- 4H-silicon carbide, Mg incorporated on the C sublattice (Mg_{C}), polytype 4H, Mg relaxed away from the quasi-cubic C position, defect charge +2, 2 unpaired electrons, 1×10²⁰ defects per cm³, phonon scattering by carriers excluded: HSE06 (partly with r²SCAN force constants) + T-matrix and Boltzmann transport (remark: the same calculation in r2SCAN missed its lab check on dopants that give free carriers; leaves out scattering by the defect's spin or reorientation; from a small supercell, whose images affect the defect strongly) average phonon-defect relaxation rate 1/τ at 2 THz, mass mismatch only 0.014 ns⁻¹, average phonon-defect relaxation rate 1/τ at 3 THz, mass mismatch only 0.074 ns⁻¹, average phonon-defect relaxation rate 1/τ at 4 THz, mass mismatch only 0.25 ns⁻¹, average phonon-defect relaxation rate 1/τ at 6 THz, mass mismatch only 1.8 ns⁻¹, average phonon-defect relaxation rate 1/τ at 8 THz, mass mismatch only 8.9 ns⁻¹, average phonon-defect relaxation rate 1/τ at 12 THz, mass mismatch only 8.1 ns⁻¹
- β-Ga2O3 [C2/m], La on Ga's site, octahedral Ga site, neutral, 1e20 defects/cm³: r²SCAN + T-matrix and Boltzmann transport (remark: this method missed its lab check; the longest shear waves are probably too slow) average phonon-defect relaxation rate 1/τ at 1 THz, mass mismatch only 0.087 ns⁻¹
- sapphire (aluminum oxide), P incorporated on the O sublattice (P_{O}), q = +5, P relaxed into a vacancy–P_i-like complex, phonon–electron scattering omitted, n_def = 1 × 10^20 cm^-3: HSE06 (partly with r²SCAN force constants) + T-matrix and Boltzmann transport (remark: the same calculation in r2SCAN missed its lab check on dopants that give free carriers) average phonon-defect relaxation rate 1/τ at 2 THz, mass mismatch only 0.022 ns⁻¹, average phonon-defect relaxation rate 1/τ at 3 THz, mass mismatch only 0.12 ns⁻¹, average phonon-defect relaxation rate 1/τ at 4 THz, mass mismatch only 0.43 ns⁻¹, average phonon-defect relaxation rate 1/τ at 6 THz, mass mismatch only 3.2 ns⁻¹, average phonon-defect relaxation rate 1/τ at 8 THz, mass mismatch only 11 ns⁻¹, average phonon-defect relaxation rate 1/τ at 12 THz, mass mismatch only 26 ns⁻¹
- indium gallium zinc oxide (ZnInGaO4) [No. 160], Zr incorporated on the Ga sublattice (Zr_{Ga}), ordered cell, defect charge +1, defect density 1e20 cm⁻³, scattering by free carriers not included: HSE06 (partly with r²SCAN force constants) + T-matrix and Boltzmann transport (remark: the same calculation in r2SCAN missed its lab check on dopants that give free carriers; the real, disordered material conducts heat much less well) average phonon-defect relaxation rate 1/τ at 0.5 THz, mass mismatch only 0.00051 ns⁻¹, average phonon-defect relaxation rate 1/τ at 1 THz, mass mismatch only 0.0081 ns⁻¹, average phonon-defect relaxation rate 1/τ at 1.5 THz, mass mismatch only 0.044 ns⁻¹, average phonon-defect relaxation rate 1/τ at 2 THz, mass mismatch only 0.14 ns⁻¹, average phonon-defect relaxation rate 1/τ at 3 THz, mass mismatch only 0.26 ns⁻¹, average phonon-defect relaxation rate 1/τ at 4 THz, mass mismatch only 3.2 ns⁻¹